DFT results

Within HISS, the (10-10) surface of Zn6Pd3La2 in P-62m, no. 189 (slab thickness = 19.8 Å) is found to have a density of states within about 0.2 eV of the Fermi level of 0.401 states/eV per atom. The (110) surface of Mo2VNb in Fm-3m, no. 225 (slab thickness = 4.4 Å) was studied in DFT (r2SCAN), where its computed band gap equals 0.00 eV. Within r2SCAN+SOC, Ta replacing Y (next to 12 Cu, 1 Ga and 3 Y) in GaCu8Y3 in Cm, no. 8 (1 out of 9) is found to have a density of states within about 0.4 eV of the Fermi level of 0.537 states/eV per atom. A neutral Sc vacancy (site 2 of 3) in Sc5Sb4Bi in Immm (30-atom cell, from the pure elements) was studied in MACE-MPA-0 (machine-learned potential), where its defect formation energy equals 3.29 eV. Cd substituting for In (site 1 of 3) in Au4In7Bi in P-43m (1 in 14) was studied in DFT (r2SCAN), where its substitution energy equals 0.04 eV. OsFeMn10 in P1, no. 1 was studied in DFT (r2SCAN) (remark: doubtful: a missing or small moment may come from starting with too little spin, or none), where its energy of formation equals 0.46 eV per atom. Within HISS, the (110) surface of Zn4Pt5Fe in P4/mmm, no. 123 (slab thickness = 4.0 Å) is found to have a density of states within about 0.2 eV of the Fermi level of 0.273 states/eV per atom, a spin polarisation near the Fermi level of -14.96 % and a largest spin moment on one atom of 3.571 μB. Cd replacing Mo in beta-Mn-type Al2Mo3C (1 out of 12) was studied in WC, where its density of states within about 0.4 eV of the Fermi level equals 0.604 states/eV per atom. A neutral V-on-Li antisite in Li2BaMnV2O8 in P-3 (42-atom cell, from the pure elements) was studied in DFT (PBEsol), where its defect formation energy equals 2.88 eV. Within hybrid DFT (HSE06), the (001) surface of LaFeAl4 in Pmma (20.7 Å film) is found to have a work function of 3.12 eV. Within DFT (r2SCAN), the (100) surface of Ba5Mg in C2/m (13.6 Å film) is found to have a surface energy of 0.32 J/m². Within DFT (PBEsol), neutral antisite Sc on the P sublattice (site 2 of 2) in ZrSc5P6 in C2/m, no. 12 (36-atom supercell, referenced to the pure elements) is found to have a defect formation energy of 5.04 eV. A sheet of La2SeF2Cl2 in R-3m, no. 166 (1 monolayer) was studied in vdW-DF2, where its ionization potential equals 6.84 eV. Sn3TiS6Te2 in P3m1, no. 156 was studied in r2SCAN+D3(BJ) (remark: doubtful), where its density of states within about 0.4 eV of the Fermi level equals 0.257 states/eV per atom. Pt replacing Pd in GaPdHf4 in P4/mcc, no. 124 (1 out of 4) was studied in DFT (PBEsol), where its density of states within about 0.4 eV of the Fermi level equals 1.061 states/eV per atom. Al2PtNiCo3Ti3 in Cm, no. 8 was studied in DFT (r2SCAN), where its volume equals 13.3 Å³ per atom.